Simulation summary

formula  space group  system  functional  remark  result
gaseous La(SiH3)3  -  name: tris(silyl)lanthanum  binary-encounter-Bethe (BEB) theory on G0W0 levels//ωB97X-D3(BJ)  not checked against measurements  total electron-impact ionization cross section at 70 eV 21.8 Å²; total electron-impact ionization cross section at 100 eV 19.8 Å²; total electron-impact ionization cross section at 200 eV 14.3 Å²; total electron-impact ionization cross section at 500 eV 7.81 Å²; total electron-impact ionization cross section at 1000 eV 4.60 Å²
diamond-cubic Ge  #227  Al–In complex (AlGe–InGe), net spin 0 μB at charge 0 and 1 μB at charge -1  DD-r2SCAN  the pair isn't bound at some charges  mass-weighted displacement ΔQ between the charge states (0/-1) 1.48 amu^½ Å; largest displacement of an atom between the charge states (0/-1) 0.08 Å
Hf1 O4 Si1  #141  Ti–vacancy complex (TiHf–VO), charge -2, spin 1, about Cs symmetry, nucleus: O with 1 Si at 1.61 Å, 1 Hf at 2.06 Å and 1 Ti at 2.27 Å, 2.27 Å from the atom with the most spin, mean of 2 alike  r2SCAN on HSE06 geometries  in a test radical the isotropic part was over 25% off the all-electron value  isotropic ¹⁷O hyperfine coupling a -2.80 MHz; axial ¹⁷O hyperfine coupling b (A∥ = a + 2b) -1.36 MHz
isolated Mn adatom at the A-type step (square microfacet) of Ag(111)  -  -  transition-state theory on r2SCAN+rVV10  this method missed its lab check on barriers; the adatom is metastable, as it's lower once it enters or rearranges the surface; only a scale, as the barrier is under 3 kT  rate per path of hopping on the terrace (25 °C) 2.2e+11 s⁻¹; rate per path of hopping on the terrace (100 °C) 3.3e+11 s⁻¹; rate per path of hopping on the terrace (250 °C) 5.3e+11 s⁻¹; rate per path of hopping on the terrace (400 °C) 6.8e+11 s⁻¹
cubic Y2O3  Ia-3  Ge on Y's site next to Zr on Y's site, in its lowest form at each charge  hybrid DFT (HSE06)  not checked against measurements  lowest principal value of the elastic dipole (positive if it expands the crystal) (charge -2, Fermi level at the valence band top) -1.2 eV; middle principal value of the elastic dipole (positive if it expands the crystal) (charge -2, Fermi level at the valence band top) 7.7 eV; highest principal value of the elastic dipole (positive if it expands the crystal) (charge -2, Fermi level at the valence band top) 9.2 eV
N2 Ta1 Ti1  #141  Sb interstitial (Sbᵢ), an ordered alloy  DFT (r2SCAN)  not checked against measurements; it pushes an atom of N off its site  solution energy (against bulk Sb) 12.35 eV
amorphous oxide with a metal composition of In:Ga:Zn = 1:1:2  -  O atom (of those within 4 Å) whose 1s level changes most at an O vacancy (charge +2)  r2SCAN with a full core hole  such values missed their lab check; a learned potential made the glass; some sites aren't minima in HSE06; most sites include a lasting rearrangement of the glass  onset of the O K-edge absorption (where the cross-section reaches 0.25 Mb, with 1 eV broadening, calibrated to ZnO's measured peak, mean over the 3 sites where it's bonded to 2 In and 2 Zn) 531.68 eV; onset of the O K-edge absorption (where the cross-section reaches 0.25 Mb, with 1 eV broadening, calibrated to ZnO's measured peak, mean over the 3 sites where it's bonded to 1 In, 1 Ga and 1 Zn) 531.48 eV; onset of the O K-edge absorption (where the cross-section reaches 0.25 Mb, with 1 eV broadening, calibrated to ZnO's measured peak, mean over the 5 sites where it's bonded to 1 In, 1 Ga and 2 Zn) 531.97 eV; centroid of the O K-edge absorption (over 528 to 548 eV, with 1 eV broadening, calibrated to ZnO's measured peak, mean over 35 sites) 538.49 eV; centroid of the O K-edge absorption (over 528 to 548 eV, with 1 eV broadening, calibrated to ZnO's measured peak, lowest of 35 sites) 538.04 eV; centroid of the O K-edge absorption (over 528 to 548 eV, with 1 eV broadening, calibrated to ZnO's measured peak, highest of 35 sites) 538.99 eV
H transfer to the surface (SiH₂I₂* → SiHI₂* + H*) on the Si-terminated TaSi₂(101̄2) slab with a preadsorbed I layer of 6.5 atoms nm⁻²  -  1.53 nm² cell  r2SCAN+rVV10//rev-vdW-DF2  not checked against measurements; the surface itself rearranges; an adsorbed state may be short-lived; it may split as it lands; the layer rearranges into a higher form than its reference, and a lower one may exist; the search may have missed a lower arrangement of the layer  reaction energy (each species adsorbed separately) 0.82 eV
the reaction Co(iPr-dad)2* → Co(CH3CH(CH3)NCHCNCH(CH3)CH3)(iPr-dad)* + H* on Si-terminated CoSi2(111) precovered with 4.0 CH3 per nm²  -  1.49 nm² cell, iPr-dad: 1,4-diisopropyl-1,4-diazabutadiene  harmonic transition-state theory on rev-vdW-DF2  this method missed its lab check on clean surfaces' barriers; the layer rearranges into a higher form than its reference, and a lower one may exist; may be too fast, as any rise to the separated fragments isn't counted  log10 of the forward rate constant in s⁻¹ (200 °C) 7.0; log10 of the forward rate constant in s⁻¹ (300 °C) 8.0; log10 of the forward rate constant in s⁻¹ (400 °C) 8.7
alpha-Al₂O₃  #167  Ni interstitial (Niᵢ), charge +1, spin 1/2, about Ci symmetry, nucleus: Al with 6 O at 1.84 to 1.97 Å, 3.67 Å from the atom with the most spin, mean of 2 alike  DD-PBE0 on HSE06 geometries  the isotropic part lacks core polarization  isotropic ²⁷Al hyperfine coupling a 2.76 MHz; axial ²⁷Al hyperfine coupling b (A∥ = a + 2b) 0.57 MHz
gaseous SiF4(NMe3)  -  name: tetrafluoro(trimethylamine)silicon  G0W0@ωB97X-D3(BJ)//ωB97X-D3(BJ)  not checked against measurements  binding energy of occupied level 13 (counted from the highest, with levels of like energy grouped) 21.3 eV; binding energy of occupied level 14 (counted from the highest, with levels of like energy grouped) 24.1 eV; binding energy of occupied level 15 (counted from the highest, with levels of like energy grouped) 30.1 eV; binding energy of occupied level 16 (counted from the highest, with levels of like energy grouped) 36.0 eV; binding energy of occupied level 17 (counted from the highest, with levels of like energy grouped) 37.2 eV
otherwise H-terminated Si(001)-(2×1)  -  reaction Ga(CH3)2* + H* → GaCH3* + CH4(g) (elimination from an adsorbed fragment; the group's CH3 leaves with the other site's H, and its Ga atom bonds to that site) at the two atoms of one dimer (Si-Ga(CH3)2 and Si-H), 2.36 nm² cell  r2SCAN+rVV10  -  zero-point correction to the activation barrier -0.04 eV; zero-point correction to the reaction energy (to the separated products) 0.04 eV
an extra Y atom in organosilicate glass (SiCOH) with one methyl group to three Si  -  charge +2, Fermi level at mid-gap, mean over cells' lowest sites  HSE06 on r2SCAN geometries  not checked against measurements; the glass is a bond-switching model  solution energy (against a free Y atom) -3.81 eV
otherwise clean Ge(001)-2×1 having one Ga atom as dimer partner of the first atom  -  reaction H* + H* → H2(g) (recombinative desorption) at neighbouring atoms of two dimers in one row (Ge-H and Ge-H), 2.56 nm² cell  rev-vdW-DF2//r2SCAN+rVV10  not checked against measurements  reaction energy (to the separated products) 0.77 eV; reaction energy (to the adsorbed products, before desorption) 0.83 eV
4H-polytype SiC(0001) with every topmost Si atom bearing one OH  -  ordered monolayer of the silanetriol C7H10O3Si (O-H* + R-Si(OH)3 → O-Si(OH)2R* + H2O, R = benzyl), 3.49 molecules per nm², 2 per cell  optB88-vdW on rev-vdW-DF2 geometries  not checked against measurements; on the hexagonally stacked one of this polytype's two terraces; the silanes aren't cross-linked  reaction energy per molecule (from the uncoated surface and the gas, negative if favourable) -1.03 eV
interstitial O at the Σ3 (112)[1-10] symmetric tilt grain boundary in L12 Al3Sc  -  one solute atom per 1.64 nm²  DFT (r2SCAN)  not checked against measurements; the host has moments that may be an artifact; the cut leaves faces that lie above the crystal's plain ones  Rice-Wang change in the work of separation per solute atom (negative if embrittling) (solute left where the cleavage finds it) -0.38 eV; change in the work of separation per area (solute left where the cleavage finds it) -0.04 J/m²; free-surface segregation energy from an interstitial site in bulk Al3Sc (negative if bound) (solute left where the cleavage finds it) -1.59 eV
rock salt AlN with P on 4.17% of the anion sites  -  stress-free, Al48P2N46 cell  DFT (LDA)  the same calculation in r2SCAN+rVV10 missed its lab check  energy relative to the wurtzite phase 288.4 meV per formula unit
baddeleyite (ZrO₂)  -  Se-for-O substitution (SeO), charge +3, spin 1/2, on the O site with 3 Zr at a mean 2.09 Å, about C1 symmetry, nucleus: Zr with 7 O at 2.03 to 2.30 Å and 1 Se at 3.54 Å, 3.54 Å from the atom with the most spin  r2SCAN on HSE06 geometries  this charge is never the stable one; the isotropic part is numerically unsure by about 3 MHz; the isotropic part lacks core polarization; in a test radical the isotropic part was over 25% off the all-electron value  isotropic ⁹¹Zr hyperfine coupling a -4.72 MHz
amorphous Ga-Zn-O with Ga:Zn = 1:1  -  O atom (bonded to 3 Ga and 1 Zn; 3.48 Å from the defect) at interstitial H (charge -1; as a hydroxyl; nearest metals Ga at 2.5 Å, Ga at 2.6 Å, Zn at 2.6 Å, Zn at 2.9 Å and Zn at 3.4 Å)  HSE06 on r2SCAN geometries  such values missed their lab check; a learned potential made the glass; metals trap two of the electrons; includes a lasting rearrangement of the glass; the sign means little, as η is near 1  quadrupole coupling C_Q of ¹⁷O -3.58 MHz
gaseous CFCl2Br  -  name: bromodichlorofluoromethane  G0W0@ωB97X-D3(BJ)//ωB97X-D3(BJ)  -  binding energy of occupied level 1 (counted from the highest, with levels of like energy grouped) 11.3 eV; binding energy of occupied level 2 (counted from the highest, with levels of like energy grouped) 12.2 eV; binding energy of occupied level 3 (counted from the highest, with levels of like energy grouped) 12.5 eV; binding energy of occupied level 4 (counted from the highest, with levels of like energy grouped) 12.8 eV; binding energy of occupied level 5 (counted from the highest, with levels of like energy grouped) 13.3 eV; binding energy of occupied level 6 (counted from the highest, with levels of like energy grouped) 14.8 eV
CHOH–H bond-breaking step CH₂OH* → CHOH* + H* on Al-terminated D023-ZrAl₃(110)  -  -  optB88-vdW//rev-vdW-DF2  not checked against measurements  reaction energy (each species adsorbed separately) 0.76 eV
AlN(0001) with a 3:4 ratio of adsorbed F to top-layer Al  -  surface Al atom (bonded to 3 N, and to C of the adsorbate; 1.8 Å below the adsorbate-free surface's top heavy atom; one of 2 alike) beside intact adsorbed SiMe3Cl, coverage 1.00 per nm²  r2SCAN ΔSCF on r2SCAN+rVV10 geometries  its lab check passed, but had no case like this; the slab has an unscreened polarization field; the slab's own field lowers the top's lines by roughly 0.55 eV against the substrate's; at best metastable, as a reacted form is lower; a bond of the surface opens  core-level Al 2p3/2 binding-energy shift (relative to the substrate's own line) 0.69 eV; initial-state part of the Al 2p3/2 shift (relative to the substrate's own line) 0.58 eV
amorphous InGaZnO₄ slab bearing 6.9 OH per square nanometer of surface  -  band of the bend of OH bonded to Ga and In (the lower in wavenumber of 2 such; one mode per cell) at the reacting site before the step O-H* + O-SiMe2(NMe2)* → (O)2SiMe2* + HNMe2 (earlier: SiMe2(NMe2)2 binds at O-H and loses NMe2 as HNMe2), 1.2 nm² cell  DFT (PBEsol)  not checked against measurements; one small patch, and a learned potential made the glass  infrared intensity (per cell, field normal to the surface) 9.1 km/mol
diamond(111):H at full coverage (one H per topmost C atom)  -  ordered monolayer of the alkene C12H7F17 (C-H* + R-CH=CH2 → C-CH2CH2R*, R = 1H,1H,2H,2H-perfluorodecyl), 3.04 molecules per nm², 1 per cell  rev-vdW-DF2  this kind of calculation missed its lab check; such changes were mostly too negative  change in work function on coating (the step in the vacuum level, with no band bending) 0.52 eV